{"compound": "MnCo2NiAl4", "space_group": "Pmmm", "system": "ordered P4/mmm structure", "method": "WC", "magnetic moment [μB per atom]": 0.1}
{"compound": "EuPd2Al3", "space_group": "P6/mmm", "method": "PBE+U", "magnetic moment [μB per atom]": 1.2}
{"compound": "VWO5", "space_group": "Pmn2_1", "method": "DFT-PBE", "magnetic moment [μB per atom]": 0.1}
{"compound": "MnFeP2O6", "system": "nanosheet", "method": "DFT-HSE06", "magnetic moment [μB per atom]": 0.9}
{"compound": "Co2Ag2AlBi", "space_group": "P3m1", "method": "DFT-PBE", "remark": "doubtful", "magnetic moment [μB per atom]": 0.4}
{"compound": "VNi3N", "space_group": "Pm-3m", "method": "DFT-PBEsol", "magnetic moment [μB per atom]": 0.5}
{"compound": "cobalt monoaluminide", "space_group": "Pm-3m", "system": "in the RuAl lattice", "method": "DFT-PBEsol", "magnetic moment [μB per atom]": 0.0}
{"compound": "Mn6AuGaC2", "space_group": "P4/mmm", "method": "WC", "magnetic moment [μB per atom]": 1.4}
{"compound": "MnLi", "space_group": "Pm-3m", "method": "DFT-r2SCAN", "remark": "not the ground state", "magnetic moment [μB per atom]": 2.1}
{"compound": "Cs2VPbBr6", "space_group": "Fm-3m", "method": "revPBE", "magnetic moment [μB per atom]": 0.3}
{"compound": "SmNiFeGa2", "space_group": "I-4m2", "method": "DFT-PBEsol", "remark": "not the ground state", "magnetic moment [μB per atom]": 1.4}
{"compound": "cubic Heusler Mn3Ge", "space_group": "Fm-3m", "method": "revTPSS", "remark": "doubtful", "magnetic moment [μB per atom]": 0.2, "lab value": "Mn3Ge (D0_22, I4/mmm): saturation moment per atom = 0.23 μB (298 K, composition Mn3.4Ge)"}
{"compound": "CoPdNi2", "space_group": "R3m", "method": "DFT-PBE", "magnetic moment [μB per atom]": 0.8}
{"compound": "TiNb3Co4", "space_group": "P4/mmm", "system": "(001) plane strained biaxially by +1%", "method": "DFT-PBE", "magnetic moment [μB per atom]": 0.8}
{"compound": "Hg2V2OF6", "space_group": "I4_1/amd", "method": "PBE+U", "magnetic moment [μB per atom]": 0.0}
{"compound": "BaMnPBi", "space_group": "I4/mmm", "method": "DFT-PBEsol", "magnetic moment [μB per atom]": 0.0}
{"compound": "Sr2ZrRuO6", "space_group": "I4/m", "system": "(001) plane strained biaxially by -4.5%", "method": "DFT (LDA)", "magnetic moment [μB per atom]": 0.2}
{"compound": "CoTlCrO4", "space_group": "Imma", "method": "DFT-r2SCAN", "magnetic moment [μB per atom]": 0.0}
{"compound": "CrTiCN", "space_group": "R3m", "system": "in the VTiCN lattice", "method": "DFT-PBE", "magnetic moment [μB per atom]": 0.4}
{"compound": "VSnS4", "space_group": "Cmmm", "method": "AM05", "magnetic moment [μB per atom]": 0.2}
{"compound": "PrNi2Si2", "space_group": "I4/mmm", "method": "DFT-PBE", "remark": "doubtful", "magnetic moment [μB per atom]": 0.4}
{"compound": "Mn3InC", "space_group": "Pm-3m", "system": "FM ordering", "method": "DFT-r2SCAN", "magnetic moment [μB per atom]": 1.7}
{"compound": "TiVO4", "space_group": "Cmmm", "system": "(100) plane strained biaxially by -1.2%", "method": "DFT (LDA)", "magnetic moment [μB per atom]": 0.2}
{"compound": "Ru3Co", "space_group": "Pmm2", "system": "in the Ru3Rh lattice", "method": "DFT-PBEsol", "magnetic moment [μB per atom]": 0.1}